Simulation summary

* Ir6TaZr [P4/mmm], neutral antisite Zr on the Ir sublattice (Zr_Ir) (site 1 of 2), 32-atom supercell, elemental reference states: HSE06 hybrid DFT (remark: doubtful: it includes the strain energy of another functional's geometry) defect formation energy 1.00 eV
* Co13Ni3 [Amm2], neutral vacant Ni site (Va_Ni) (next to 9 Co and 3 Ni), Ni-rich case, periodic cell with 32 atoms: r2SCAN+rVV10 (remark: doubtful: it includes the strain energy of another functional's geometry) defect formation energy 2.04 eV
* Al4AuPt [P4/mmm], neutral vacant Au site (Va_Au), 24-atom supercell, elemental reference states: SCAN (remark: doubtful: it includes the strain energy of another functional's geometry) defect formation energy 3.86 eV
* CN4VW4 [P3m1], neutral vacant W site (Va_W) (site 4 of 4), 40-atom supercell, elemental reference states: LAK (remark: doubtful: it includes the strain energy of another functional's geometry) defect formation energy -2.00 eV
* Mg4Pd3Au [R-3m], neutral Mg vacancy (14-fold site), 32-atom cell, from the pure elements: PET-MAD-S 1.6 (machine-learned potential) defect formation energy 2.18 eV
* ZrBi [P213], neutral Zr interstitial, 32-atom cell, Zr-rich: DFT (PBEsol) defect formation energy 4.29 eV
* GeTe2Y3 [Immm], neutral vacant Te site (Va_Te), 30-atom supercell, elemental reference states: HSE06 hybrid DFT (remark: doubtful: it includes the strain energy of another functional's geometry) defect formation energy 4.06 eV
* HfWZn4 [F-43m], neutral Hf-on-Zn antisite, 24-atom cell, from the pure elements: WC (remark: doubtful: it includes the strain energy of another functional's geometry) defect formation energy 1.04 eV
* ScAgTe2 [R3m], neutral Te vacancy (6-fold site), 28-atom cell, from the pure elements: DFT (PBEsol) defect formation energy 1.83 eV
* lanthanum diselenide [C2/m], neutral Cu interstitial (Cu_i), Se-rich case, periodic cell with 24 atoms: r2SCAN+SOC (remark: doubtful: it includes the strain energy of another functional's geometry) defect formation energy 1.98 eV
* Si3SrZn4 [P4/mmm], neutral vacant Zn site (Va_Zn), 32-atom supercell, elemental reference states: DFT (PBEsol) defect formation energy 0.67 eV
* B3V [C2/m], neutral vacant B site (Va_B) (3-fold site), V-rich case, periodic cell with 24 atoms: r2SCAN meta-GGA defect formation energy 1.80 eV